Computed values

Formula & Space group & Case & Method & Density of states within about 0.2 eV of the Fermi level [states/eV per atom] \\
\hline
orthorhombic Sr$_2$Au$_2$ZnSi$_5$ & Amm2, No. 38 & +1% uniaxial strain along [100] & DFT-HSE06 & 0.318 \\